First-principles data

1. C6H14N8NiO2 (P21/c): r²SCAN+rVV10 hole effective mass at 2 degrees from the crystallographic a direction 3.5 m_0
2. Ti6MnIr5 (Cmmm): DFT-r2SCAN mean atoms-in-molecules (AIM) charge on Ti 1.50 e, mean atoms-in-molecules (AIM) charge on Mn -0.49 e, mean atoms-in-molecules (AIM) charge on Ir -1.70 e